We ran DD-RSH-CAM on Cu$_{i}$ in Ga$_{7}$AlAs$_{8}$ (F$\bar{4}$3m, No. 216) (ordered alloy) and found that its distance from the Cu atom to its nearest neighbour, As (charge +1) is 2.48 Å.